Computed values

Task: estimate the r2SCAN result for an H atom (neighbours Zn at 1.70 Å (which has 4 O), Zn at 1.86 Å (4 O); nearest O at 2.69 and 2.71 Å) at an O vacancy holding one H (charge 0; as H on metal; the missing O was bonded to 1 In, 1 Ga and 2 Zn; nearest metals Zn at 2.0 Å, Zn at 2.0 Å, Ga at 2.5 Å, In at 2.6 Å and Ga at 3.3 Å) in InGaZnO4 (amorphous) (remark: a learned potential made the glass; this form is never the stable one in HSE06).
Answer: s-projected atomic spin population (PAW sphere) 0.002 electrons

Task: estimate the PBE0-D3(BJ) on r2SCAN+rVV10 geometries result for the reaction Zn-O + H2 → Zn-H + H-O of one molecule with one Zn-O bond in amorphous phase of Zn2SiO4 (at one representative 1.87 Å Zn–O bond, attacked Zn coordinated by 4 O, leaving O by 1 Si and 2 Zn at 111° and 127° to that bond) (remark: the same calculation in r2SCAN+rVV10 missed its lab check on reaction energies; a learned potential made the glass; the search is unsure in glasses with a metal; reducing the cations instead may be far more favourable).
Answer: reaction energy relative to the gas-phase molecule and the pristine glass (negative = exothermic) 1.39 eV

Task: estimate the r2SCAN result for θ-CuAl2 (112)[1-10] symmetric tilt grain boundary containing interstitial H (1 solute atom per 0.83 nm²) (remark: not checked against measurements; the fracture surfaces are metastable).
Answer: solute-induced change in the work of separation per solute atom in the Rice-Wang model, lowest-energy site on either fracture surface (negative = embrittling) -0.83 eV, change in work of separation per area, solute in the most favourable surface site on either side of the fracture -0.16 J/m2 and segregation energy at the free surface for the solute in its preferred site on either fracture surface, zero at an interstitial site in bulk CuAl2 (negative = segregates) -0.95 eV

Task: estimate the HSE06 result for a Ge vacancy near the interface of pseudomorphic Si on Si0.75Ge0.25(001) (Si0.75Ge0.25 side of interface 1, d = 7.5 Å, NN = 2 Ge + 2 Si) (remark: one site in one model).
Answer: total spin magnetization in charge state +1 1 μB, shortest Si-Ge distance across the vacancy in charge state +1 3.76 angstrom and largest atomic Hirshfeld spin population, on Ge, charge state +1 0.41 μB

Task: estimate the LDA result for an SnS-type monolayer of PbS (in a form with no polar shift, on its own relaxed lattice) (remark: not checked against measurements; it has no polar well).
Answer: energy referenced to the polar state -0.01 meV per 4-atom cell

Task: estimate the LAK on r2SCAN geometries result for an O atom (bonded to 1 In, 1 Ga and 2 Zn at 1.89 to 2.28 Å) in amorphous phase of In-Ga-Zn-O with 2:1:3 cation stoichiometry (quenched sample no. 4, free of defects) (remark: such values missed their lab check; a learned potential made the glass; the sign means little, as η is near 1).
Answer: oxygen-17 quadrupolar coupling C_Q -2.17 MHz

Q: What does DD-r2SCAN give for Sc on Al's site next to Si on Al's site in wurtzite AlN (P63mc) (in its lowest form at each charge) (remark: not checked against measurements)?
A: The lowest diagonal component of the elastic dipole tensor in its principal axes, for charge state -1 and a Fermi level at the valence band edge (positive if it swells the crystal) is 6.1 eV, the intermediate principal double-force moment of the defect (elastic dipole, positive = expansive), charge -1, Fermi level at the top of the valence band is 13.9 eV and the P_1 in the -1 charge state for E_F = E_v (elastic dipole principal values ordered P_1 ≥ P_2 ≥ P_3, positive for dilatation of the crystal) is 17.5 eV.

Task: estimate the HSE06//r2SCAN+rVV10 result for the reaction 1/2 H2(g) → H(surface) on Si(111) terminated with 1 ML H (one per top Si atom) and carrying an extra 5.2 H/nm² (1.15 nm² supercell) (remark: r2SCAN+rVV10 missed its lab check on metals; a rebuilt layer, which a real surface needn't reach).
Answer: average reaction energy from 3.5 per nm² to this coverage -0.04 eV